Simulation summary

| Compound | Space group | Method | Remark | Result |
|---|---|---|---|---|
| CrB-type YGe | Cmcm | r2SCAN meta-GGA | - | ratio of the second-greatest to the greatest of the three principal plasma energies 0.53; share of sunlight that a flat surface absorbs 52 %; transmittance of daylight through a film 10 nm thick 31.4 %; plasmonic quality −ε1/ε2 at 555 nm 0.00; reflectance at 555 nm 41 %; contrast of the reflectance between polarisations at 555 nm 13 points |
| Nb$_4$SiC$_2$ | Cmcm | r2SCAN meta-GGA | - | ratio of the second-greatest to the greatest of the three principal plasma energies 0.93; share of sunlight that a flat surface absorbs 41 %; transmittance of daylight through a film 10 nm thick 19 %; plasmonic quality −ε1/ε2 at 633 nm 0.00; reflectance at 633 nm 59 %; contrast of the reflectance between polarisations at 633 nm 8 points |
| Pd5Se | C2/m | r2SCAN meta-GGA | - | ratio of the second-greatest to the greatest of the three principal plasma energies 0.98; share of sunlight that a flat surface absorbs 36 %; transmittance of daylight through a film 10 nm thick 23 %; plasmonic quality −ε1/ε2 at 633 nm 0.38; reflectance at 633 nm 63 %; contrast of the reflectance between polarisations at 633 nm 4 points |
| niobium germanide Nb$_5$Ge$_3$ | I4/mcm | r2SCAN meta-GGA | - | ratio of the second-greatest to the greatest of the three principal plasma energies 1; share of sunlight that a flat surface absorbs 43 %; transmittance of daylight through a film 10 nm thick 20 %; plasmonic quality −ε1/ε2 at 250 nm 0.09; reflectance at 250 nm 47 %; contrast of the reflectance between polarisations at 250 nm 1 points |
| indium selenide In$_3$Se | R$\bar{3}$m | r2SCAN+rVV10 | - | ratio of the second-greatest to the greatest of the three principal plasma energies 1; share of sunlight that a flat surface absorbs 33 %; transmittance of daylight through a film 10 nm thick 16 %; plasmonic quality −ε1/ε2 at 633 nm 0.36; reflectance at 633 nm 65 %; contrast of the reflectance between polarisations at 633 nm 3 points |
| intermetallic Sc$_2$Mo | Cmcm | r2SCAN meta-GGA | - | ratio of the second-greatest to the greatest of the three principal plasma energies 0.88; share of sunlight that a flat surface absorbs 44 %; transmittance of daylight through a film 10 nm thick 24 %; plasmonic quality −ε1/ε2 at 633 nm 0.00; reflectance at 633 nm 49 %; contrast of the reflectance between polarisations at 633 nm 9 points |
| HfNi5 | F-43m | r2SCAN meta-GGA | - | ratio of the second-greatest to the greatest of the three principal plasma energies 1; share of sunlight that a flat surface absorbs 35 %; transmittance of daylight through a film 10 nm thick 23 %; plasmonic quality −ε1/ε2 at 250 nm 0.10; reflectance at 250 nm 43 %; contrast of the reflectance between polarisations at 250 nm 0 points |
| intermetallic MnAl$_3$ | I4/mmm | r2SCAN meta-GGA | - | ratio of the second-greatest to the greatest of the three principal plasma energies 1; share of sunlight that a flat surface absorbs 39 %; transmittance of daylight through a film 10 nm thick 12 %; plasmonic quality −ε1/ε2 at 250 nm 0.66; reflectance at 250 nm 61 %; contrast of the reflectance between polarisations at 250 nm 2 points |
| intermetallic La$_3$Rh$_7$Pd$_2$ | R$\bar{3}$m | r2SCAN meta-GGA | - | ratio of the second-greatest to the greatest of the three principal plasma energies 1; share of sunlight that a flat surface absorbs 36 %; transmittance of daylight through a film 10 nm thick 20 %; plasmonic quality −ε1/ε2 at 633 nm 0.28; reflectance at 633 nm 63 %; contrast of the reflectance between polarisations at 633 nm 9 points |
| La$_5$Ge$_5$Si$_2$ | Cmcm | r2SCAN meta-GGA | - | ratio of the second-greatest to the greatest of the three principal plasma energies 0.62; share of sunlight that a flat surface absorbs 48 %; transmittance of daylight through a film 10 nm thick 31 %; plasmonic quality −ε1/ε2 at 800 nm 0.07; reflectance at 800 nm 56 %; contrast of the reflectance between polarisations at 800 nm 11 points |
| laitakarite (Bi$_4$Se$_3$) | - | r2SCAN+D4 | only rough, in a semimetal | ratio of the second-greatest to the greatest of the three principal plasma energies 1 |
| vanadium nickel silicide VNiSi | Pnma | r2SCAN meta-GGA | only rough, in a semimetal | ratio of the second-greatest to the greatest of the three principal plasma energies 0.78 |